## rhombohedral PdPtH6 (R-3, #148)
rSCAN results
electronic density of states near the Fermi level (within about 0.2 eV): 0.125 states/eV per atom

## tetragonal Ta2Ru3IrAl2 (P4mm, #99)
r²SCAN results
electronic density of states near the Fermi level (within about 0.2 eV): 0.475 states/eV per atom

## AlGa2Ge (P4/mmm)
rVV10 results
electronic density of states near the Fermi level (within about 0.2 eV): 0.385 states/eV per atom

## rhombohedral Be4SiGe (R-3m, #166)
HSE results
electronic density of states near the Fermi level (within about 0.2 eV): 0.077 states/eV per atom